Calculations on Cs2RbBr3 (I4/mmm, no. 139) with SevenNet-l3i5 (machine-learned potential) yield an isotropic shear modulus μ (Hill approximation) of 3.13 GPa, a VRH-averaged elastic modulus E of 8.51 GPa, a stiffness matrix element C11 of 14.46 GPa, a stiffness matrix element C12 of 12.22 GPa, a stiffness matrix element C13 of 3.81 GPa and a stiffness matrix element C33 of 23.46 GPa.
With PET-OMat-S (machine-learned potential), we obtain for WNbAlC (P-3m1, no. 164) an isotropic shear modulus μ (Hill approximation) of 101.2 GPa, a VRH-averaged elastic modulus E of 256.1 GPa, a stiffness matrix element C11 of 304.0 GPa, a stiffness matrix element C12 of 91.95 GPa, a stiffness matrix element C13 of 141.3 GPa and a stiffness matrix element C33 of 278.0 GPa.